Calculated properties

[RPBE] Si3N4 (space group P6_3/m), isostructural with β-Si3N4, uniaxial deformation normal to the (11-20) plane, Poisson contraction not allowed: true tensile stress σ at ε = 1.2% = 4.68 GPa, true tensile stress σ at ε = 3% = 11.5 GPa, true tensile stress σ at ε = 6% = 22.0 GPa, true tensile stress σ at ε = 9% = 31.3 GPa, true tensile stress σ at ε = 12% = 39.2 GPa, true tensile stress σ at ε = 15% = 45.3 GPa
[r2SCAN] Ta (space group Im-3m), [111] tensile test under a steady hydrostatic tensile preload of 2 GPa, otherwise free to deform, stress and strain zeroed after preloading (remark: the structure may change to another form before the highest stress; past the first instability in r2SCAN): true tensile stress σ at ε = 20% = 20.8 GPa, true tensile stress σ at ε = 22.5% = 22.9 GPa, true tensile stress σ at ε = 25% = 24.6 GPa, true tensile stress σ at ε = 27.5% = 26.2 GPa, true tensile stress σ at ε = 30% = 27.5 GPa, true tensile stress σ at ε = 32.5% = 28.4 GPa
[PBEsol] NiAl (space group Pm-3m), in uniaxial strain normal to (111), lateral lattice held (remark: past the first instability in r2SCAN): true tensile stress σ at ε = 33% = 27.4 GPa, true tensile stress σ at ε = 36% = 27.1 GPa
[RPBE] SiC (space group P6_3mc), 4H polytype, uniaxial strain perpendicular to (0001), fixed lateral lattice parameters: true tensile stress σ at ε = 1.2% = 6.05 GPa, true tensile stress σ at ε = 3% = 14.4 GPa, true tensile stress σ at ε = 6% = 26.4 GPa, true tensile stress σ at ε = 9% = 35.5 GPa, true tensile stress σ at ε = 12% = 41.2 GPa, true tensile stress σ at ε = 15% = 42.7 GPa
[RPBE] Ge (space group Fd-3m), under a constant hydrostatic tension of 2 GPa, in tension along [100], other stresses relaxed, stress and strain counted from the hydrostatic state: true tensile stress σ at ε = 1% = 0.77 GPa, true tensile stress σ at ε = 2.5% = 1.89 GPa, true tensile stress σ at ε = 5% = 3.71 GPa, true tensile stress σ at ε = 7.5% = 5.43 GPa, true tensile stress σ at ε = 10% = 6.92 GPa, true tensile stress σ at ε = 12.5% = 8.16 GPa
[r2SCAN] AlN (space group P63mc), wurtzite structure, in uniaxial strain normal to (11-20), lateral lattice held (remark: past the first instability in r2SCAN): true tensile stress σ at ε = 24% = 51.0 GPa, true tensile stress σ at ε = 27% = 51.7 GPa, true tensile stress σ at ε = 30% = 51.5 GPa, true tensile stress σ at ε = 33% = 50.7 GPa, true tensile stress σ at ε = 36% = 49.3 GPa
[RPBE] Cu (space group Fm-3m), stretched along [100] with all other stress components relaxed to a constant 4 GPa hydrostatic pressure, stress and strain in excess of their hydrostatic values (remark: past the first instability in r2SCAN): true tensile stress σ at ε = 40% = 25.7 GPa, true tensile stress σ at ε = 42.5% = 25.5 GPa, true tensile stress σ at ε = 45% = 25.0 GPa
[r2SCAN] Rh (space group Fm-3m), [111] tensile test under a steady hydrostatic tensile preload of 2 GPa, otherwise free to deform, stress and strain zeroed after preloading (remark: run without spin, though a magnetic state lies lower at the highest stress; past the first instability in r2SCAN): true tensile stress σ at ε = 25% = 37.0 GPa